Calculated properties

vdW-DF3-opt2 predicts that the (110) surface of Pd2Si in Fm-3m (12.0 Å film) has a density of states within about 0.2 eV of the Fermi level of 0.343 states/eV per atom.

r²SCAN gives a tetragonal Fe4CoPd2Ni(110) slab in P4mm, tetragonal (7.5 Å film) a density of states within about 0.2 eV of the Fermi level of 0.668 states/eV per atom, a spin polarisation near the Fermi level of -54.57 % and a largest spin moment on one atom of 3.397 μB.

GGA-PBEsol predicts that RhPd2In6 in P-3m1 has a density of states within about 0.2 eV of the Fermi level of 0.431 states/eV per atom.

LDA (VWN) gives a tetragonal LaIrAl3(100) slab in I4mm, tetragonal (8.6 Å film) (remark: doubtful) a density of states within about 0.2 eV of the Fermi level of 0.642 states/eV per atom.

r²SCAN predicts that an orthorhombic Ti2V2GaS8(110) slab in Imm2, orthorhombic (14.5 Å film) has a density of states within about 0.2 eV of the Fermi level of 0.142 states/eV per atom, a spin polarisation near the Fermi level of 74.83 % and a largest spin moment on one atom of 1.978 μB.

HISS predicts that a (001) film of Ir2NiGe4 (about 11 Å thick (on the ordered crystal's own axes)) has a density of states within about 0.2 eV of the Fermi level of 0.334 states/eV per atom.

r²SCAN predicts that the (10-10) surface of kotulskite (PdTe) in P63/mmc (10.8 Å film) has a density of states within about 0.2 eV of the Fermi level of 0.457 states/eV per atom.

r2SCAN+SOC gives a triclinic Pd13Si2(100) slab in P-1, triclinic (9.7 Å film) a density of states within about 0.2 eV of the Fermi level of 0.794 states/eV per atom.

GGA-PBEsol predicts that the (010) surface of PuNiC2 in Amm2 (6.8 Å film) has a density of states within about 0.2 eV of the Fermi level of 1.900 states/eV per atom, a spin polarisation near the Fermi level of 79.67 % and a largest spin moment on one atom of 4.627 μB.

HSE gives tetragonal GdPdSb2 in P4/nmm, tetragonal a density of states within about 0.2 eV of the Fermi level of 0.479 states/eV per atom, a spin polarisation near the Fermi level of -3.37 % and a largest spin moment on one atom of 7.126 μB.

HSE gives a cubic Y6Al2N(111) slab in Fm-3m, cubic (5.5 Å film) a density of states within about 0.2 eV of the Fermi level of 1.060 states/eV per atom.

GGA-PBEsol gives the (100) surface of ScZnSn in Pnma (13.3 Å film) a density of states within about 0.2 eV of the Fermi level of 0.586 states/eV per atom.

LDA predicts that hexagonal scandium polonide (ScPo) in P63/mmc, hexagonal has a density of states within about 0.2 eV of the Fermi level of 0.922 states/eV per atom.

GGA-PBEsol predicts that a (110) film of IrRh4 (about 8 Å thick ({210} on the underlying cubic axes)) has a density of states within about 0.2 eV of the Fermi level of 1.423 states/eV per atom.

HSE gives an orthorhombic ordered In0.5Al0.5As0.5Sb0.5(100) slab in Pmmn, orthorhombic (7.5 Å film) (remark: doubtful) a density of states within about 0.2 eV of the Fermi level of 0.358 states/eV per atom.

MS1 predicts that the (100) surface of Mg2IrSi2 in P4/mbm (12.4 Å film) has a density of states within about 0.2 eV of the Fermi level of 0.404 states/eV per atom.